Simulation summary

1. KGeSb in R-3m: r²SCAN+rVV10 shear modulus 21 GPa, Young's modulus 52 GPa
2. Ca4Bi2O in I4/mmm, No. 139: r²SCAN with the gap of HSE06, with independent particles film's extinction coefficient k at 365 nm 1.75, film's refractive index n at 365 nm 3.51
3. TaWO3F3 in R3m, No. 160: r²SCAN volume 15.3 Å³ per atom
4. SiC2 in P43212: r²SCANh static permittivity 14.9
5. Tl2BaHfTe4 in I-42m: HSEsol static permittivity 18.6
6. 10H-ZnS in P63mc: an optimally tuned hybrid (PBE-based) tuned share of exact exchange at short range 34.5 %, spread of the Wannier function that it's tuned on 2.03 Å²
7. ZnGeN2 in I-42d, (111) surface: r²SCAN (remark: may be polar) surface energy 2.38 J/m²
8. Zr2ZnSi2As2 in P-4m2: PBEsol bulk modulus 115 GPa
9. NbSi2N4 in R3m, No. 160, double counting: following, bands: r2scan, kelvin: 600, wavelength: 633: r²SCAN+DMFT at 600 K with no U on the anions, paramagnetic, from the conductivity under 0.5 eV plasma energy of the conductivity under 0.5 eV by DMFT 2.00 eV
10. Tb2Ni6InAl9 in P6/mmm: phonons alone in r²SCAN, at 300 K mean free path of electrons at 300 K in r2SCAN 12.1 nm
11. InPb2 in P-3m1, No. 164: r²SCAN density 9.87 g/cm³, cohesive energy 2.67 eV/atom, states at Fermi level 0.48 per eV per atom
12. In2SiS in P3m1, No. 156: r²SCAN volume 27.5 Å³ per atom
13. HfTi2GeO8 in C2, No. 5: r²SCAN (remark: without LO-TO splitting) top optical phonon 830 cm⁻¹
14. Hf4B2BiS in P-6m2, No. 187: r²SCAN net moment 0.00 μB per atom
15. Ta5Ga3C in P6_3/mcm, No. 193, (21-30) slab: r²SCAN surface energy 2.49 J/m²
16. La2CrO6 in C2/c, No. 15, temperature: 600: Boltzmann equation in r²SCAN+U mean width of the phonons, as a share of their frequency, at 600 K by the Boltzmann equation in r2SCAN+U 8.58 %